[Slack's formula on r²SCAN's elastic constants] Pa3Co3Sb4 in I-43d: lattice thermal conductivity at 300 K by Slack's formula = 5.4 W/(m K)
[Slack's formula on r²SCAN's elastic constants] ZnBeB2O5 in P21/c: lattice thermal conductivity at 300 K by Slack's formula = 4.1 W/(m K)
[Slack's formula on r²SCAN's elastic constants] Li₂UO₄ in C2/m, No. 12: lattice thermal conductivity at 300 K by Slack's formula = 5.0 W/(m K)
[Slack's formula on r²SCAN's elastic constants] SrZn2P2 in P-3m1: lattice thermal conductivity at 300 K by Slack's formula = 16.8 W/(m K)
[Slack's formula on r²SCAN's elastic constants] Y₂ZnN₂S in R3̄m, No. 166: lattice thermal conductivity at 300 K by Slack's formula = 5.4 W/(m K)
[Slack's formula on PBEsol's elastic constants] YBiCu₂S₄ in P3m1, No. 156: lattice thermal conductivity at 300 K by Slack's formula = 3.1 W/(m K)
[Slack's formula on r²SCAN's elastic constants] LuPaO₄ in P4/mmm, No. 123: lattice thermal conductivity at 300 K by Slack's formula = 12.9 W/(m K)